First-principles data

Compound & Space group & Case & Method & Remark & Result \\
\hline
amorphous mixed oxide of indium, gallium and zinc in the atomic proportions 1:3:6 & - & O atom (bonded to 1 Ga and 3 Zn at 1.84 to 2.35 Å), defect-free, quenched sample 5 & DFT (r2SCAN) & such values missed their lab check; a learned potential made the glass; the sign means little, as η is near 1 & ¹⁷O quadrupole coupling constant (C_Q) -2.63 MHz; asymmetry η_Q of the quadrupole coupling tensor 0.96 \\
wurtzite AlN co-doped with Be (12.5% of cation sites) and Ti (12.5% of cation sites) & - & stress-free, one quasi-random Al36Be6Ti6N48 cell, uniform polarization reversal through the layered hexagonal structure & DFT (LDA) & not checked against measurements & ferroelectric switching barrier 109.9 meV per formula unit; energy of the polarization-reversed state with respect to the starting state, for a fixed dopant arrangement -0.5 meV per formula unit; spontaneous polarization P_s (half the switched charge along c) 129.6 μC cm⁻² \\
BN & F-43m & vacancy of N, net spin 1 μB at charge +2 and 0 μB at charge +1 & DD-r²SCAN & - & mass-weighted structural difference ΔQ = (Σ m_i ΔR_i²)^½ between charge states +2 and +1 1.00 amu^½ Å; largest atom displacement on changing charge state, +2/+1 0.14 angstrom \\
amorphous Ga-Zn oxide (Ga:Zn = 1:5) & - & Ga atom (bonded to 4 O; 3.62 Å from the defect) at an O vacancy (charge +2; the missing O was bonded to 2 Ga and 1 Zn; nearest metals Ga at 1.9 Å, Zn at 2.2 Å, Zn at 3.3 Å, Zn at 3.5 Å and Zn at 3.5 Å) & DFT (r2SCAN) & not checked against measurements; a learned potential made the glass; includes a lasting rearrangement of the glass; without the cell's charged background, about 0.2 eV higher per unit of positive charge; with the core hole its sign may differ & Ga 1s XPS binding energy shift (initial-state approximation) referenced to the mean of all Ga sites in the defect-free film -0.10 eV; Ga 1s binding energy shift without final-state effects, relative to the same atom in the absence of the defect -0.10 eV \\
β-N4Si3 & - & S-for-N substitution, charge -3, C1 but nearly Cs symmetry, atom: the defect's S, with 2 Si and 1 N as neighbours & DFT (r2SCAN) & - & highest local vibrational mode (LVM) frequency with only this atom allowed to move 411 cm^-1; Einstein-oscillator wavenumber ν̃_E for one atom vibrating along its second-stiffest axis in an otherwise rigid lattice 379 cm^-1; single-atom vibrational frequency in the softest direction with all other atoms frozen 182 cm^-1 \\
Rh(100) with adsorbed NH & - & - & rev-vdW-DF2 & - & Bader net charge Q_ads -0.57 e; Δφ on adsorption at 1.16 nm² per adsorbate -0.23 eV; highest harmonic wavenumber of the adsorbate 3310 cm^-1 \\
a Si vacancy near the interface of Si4O5N2 on Si(001) & - & 0.6 Å into the Si from interface 2, at a site bonded to 2 O + 2 Si & HISS & one site in one model; one charge is only metastable; includes a wider rearrangement of the stack; the carrier is trapped on other atoms nearby; its rebonding leaves an atom further out short of a bond; the same calculation in HSE06 missed its lab check & +2/+1 trap level above the silicon valence band edge -0.01 eV \\
H2O2-mediated oxidation of the SiGe model compound Ge(SiH3)2(OH)–H at the Ge–H bond in water & - & 3 further explicit waters, etchant at 1 mol/L, multistep oxidation & ωB97M-V/SMD//B3LYP-D4 & this method missed its lab check; probably too high, as this functional overestimates saddles with a long O-O bond; ωB97M-V's barriers for Ge and SiGe are far above those from measured etch rates & gas-phase electronic contribution to the activation free energy at 25 °C 74.3 kJ/mol; ΔΔG‡_solv (continuum model, 25 °C) 33.4 kJ/mol; zero-point energy contribution to the Gibbs free energy of activation at 25 °C -3.3 kJ/mol; ΔH_therm contribution to ΔG‡(25 °C) 2.4 kJ/mol; -TΔS term in the Gibbs free energy barrier at 25 °C 44.8 kJ/mol \\